DFT-r2SCAN run on RbSnH2 (C2) finished: average nearest-neighbor distance at the 2-coordinate Sn site = 1.799 Å
DFT-r2SCAN run on Mg2SnS3O (Cm) finished: average nearest-neighbor distance at the 2-coordinate Sn site = 2.189 Å